DFT results

the reaction Al(CH3)Cl* → Al(CH3)* + Cl* on Rh(211)
functional: rev-vdW-DF2
remark: this method missed its lab check
activation barrier relative to the adsorbed reactant: 0.15 eV